{"formula": "IrPt2PdSi4", "sg": "Pm", "xc": "LAK", "calculated band gap [eV]": 0.00}
{"formula": "tetragonal CsBr2F", "sg": "P4/mmm", "xc": "WC", "calculated band gap [eV]": 1.53}
{"formula": "tetragonal Pb2F2ClBr", "sg": "P4mm", "case": "uniaxial [100] strain of +3%, laterally clamped", "xc": "HSE06", "calculated band gap [eV]": 4.04}
{"formula": "Na3As-type Na3Sb", "case": "+1% strain applied along the [1-100] axis", "xc": "PBEsol", "calculated band gap [eV]": 0.41, "measured": "Na3Sb (hexagonal, P63/mmc): band gap 1.1 eV (n-type photocathode)"}
{"formula": "rhombohedral Sn2CdMgO6", "sg": "R3", "case": "under 9 GPa", "xc": "HSE06@PBE", "calculated band gap [eV]": 3.42}
{"formula": "trigonal Al4TeSeS2", "sg": "P3m1", "case": "P3m1 atomic arrangement with 25% mixed pairs", "xc": "r2SCAN+D3(BJ)", "calculated band gap [eV]": 0.68}
{"formula": "beta-BeO", "xc": "r2SCAN", "calculated band gap [eV]": 7.88, "measured": "BeO (P63mc): band gap 10.6 eV"}
{"formula": "orthorhombic GaIn2PAs2", "sg": "Imm2", "case": "under biaxial strain of +0.5% in the (100) plane", "xc": "PBE", "calculated band gap [eV]": 0.00}